Calculated properties

| Crystal | Space group | Functional | Formation energy from the elements [eV per atom] |
|---|---|---|---|
| hexagonal Ba₂CaH₆ | P6̄m2 | r2SCAN+rVV10 | -0.6 |
| orthorhombic BaTe₃O₉ | Pnma | HSE06 | -1.3 |
| cubic Gd₂Pt₂O₇ | Fd3̄m | BEEF-vdW | -2.0 |
| hexagonal Li₂Co₁₂Ni₇ | P6̄ | r²SCAN | 0.1 |
| monoclinic Ta₁₂MoO₃₃ | C2 | r²SCAN | -3.0 |
| tetragonal ordered Mg₀.₅Zn₀.₅Pt | I4/mmm | r²SCAN | -0.8 |
| triclinic La₂Y₆₈Hf₃Mo₁₁O₁₄₄ | P1̄ | r²SCAN | -3.6 |
| KPt3In5Ga | Pmmn | r2SCAN+rVV10 | -0.5 |
| Li2SnV2O6 | Pnma | r2SCAN+U | -2.3 |
| orthorhombic Sc₅AsSe₄ | Immm | r²SCAN | -1.8 |
| Hf6Pd8Al3Sn3 | P-4m2 | r²SCAN | -0.8 |
| tetragonal ordered Mg₀.₂Zn₀.₈O | I4̄ | r²SCAN | -1.9 |